Simulation summary

* (1 0 0) beryllium aluminate surface (Fd3̄m, no. 227): r²SCAN surface energy σ 1.59 J m⁻²
* LaBiZnO₄ (P2₁2₁2₁, no. 19), treated as non-magnetic: r²SCAN+rVV10 ΔHf -2.27 eV per atom
* Bi₂SnS₅ (C2/m, no. 12): r²SCAN+rVV10 ΔHf -0.46 eV per atom
* RuWO₅ (Cc, no. 9): r²SCAN+rVV10 ΔHf -1.80 eV per atom
* BaYZrPdAu (I4mm, no. 107): r²SCAN ΔHf -0.51 eV per atom
* Cu₂MnGeO₄ (I4̄, no. 82): r²SCAN+U calculated band gap Eg 0.00 eV
* (0 0 1) Sb₂TeS₂O₁₄ surface (C2/m, no. 12): r²SCAN+rVV10 IP 9.02 eV
* FeCo₂Be₂Si (P3̄m1, no. 164): r²SCAN mass per unit volume 6.55 g/cm^3, energy relative to competing phases 90 meV/atom, cohesive energy Ec 4.70 eV per atom, DOS at EF 0.34 per eV per atom